With r2SCAN, we obtain for DyCoIn$_{5}$ [P4/mmm] a formation energy of -0.3 eV per atom.

With rev-vdW-DF2, we obtain for Lu(NO$_{2}$)Cl$_{2}$ [Amm2] a formation energy of -1.6 eV per atom.